DFT results

According to r2SCAN, YSeF [P4/nmm, #129] has a direction-averaged optical dielectric constant of 6.142 and a directionally averaged long-wavelength refractive index of 2.478.
At the PBEsol level, Cs3RbPb4I12 [Pm] shows a direction-averaged optical dielectric constant of 5.037 and a directionally averaged long-wavelength refractive index of 2.244.
At the r2SCAN+D3(BJ)-ATM level, Ca6GeO8 [Fm-3m, #225] shows a direction-averaged optical dielectric constant of 3.374, a directionally averaged long-wavelength refractive index of 1.837 and a birefringence (n_e − n_o) of 0.000.
According to r2SCAN+D3(BJ), NbCsCl6 [R-3m, #166] has a direction-averaged optical dielectric constant of 3.270, a directionally averaged long-wavelength refractive index of 1.808 and a birefringence (n_e − n_o) of -0.030.
At the PBEsol level, ordered Ba1.5Ca0.5BeN2 [Amm2, #38] (remark: doubtful) shows a direction-averaged optical dielectric constant of 6.632 and a directionally averaged long-wavelength refractive index of 2.575.
According to HLE16, ordered Ga0.2Al0.8As [I-4m2, #119] has a direction-averaged optical dielectric constant of 8.273 and a directionally averaged long-wavelength refractive index of 2.876.
At the r2SCAN level, SnSrLi2Te2Se2 [Fmm2, #42] shows a direction-averaged optical dielectric constant of 6.131 and a directionally averaged long-wavelength refractive index of 2.476.
According to r2SCAN+D3(BJ)-ATM, LiNa2Se3 [Cm, #8] has a direction-averaged optical dielectric constant of 4.982 and a directionally averaged long-wavelength refractive index of 2.232.
According to r2SCAN+D3(BJ), InAl4CuO8 [R3m, #160] (remark: doubtful) has a direction-averaged optical dielectric constant of 3.674 and a directionally averaged long-wavelength refractive index of 1.917.
At the PBEsol level, SnC [P42/mnm, #136] (uniaxial [001] strain of -0.5%) (remark: doubtful) shows a direction-averaged optical dielectric constant of 9.493 and a directionally averaged long-wavelength refractive index of 3.081.
According to HLE16, In2Sr2O5 [I-42m, #121] has a direction-averaged optical dielectric constant of 3.376, a directionally averaged long-wavelength refractive index of 1.837 and a birefringence (n_e − n_o) of 0.026.
At the PBEsol level, RbHSe [P-1, #2] shows a direction-averaged optical dielectric constant of 3.203 and a directionally averaged long-wavelength refractive index of 1.790.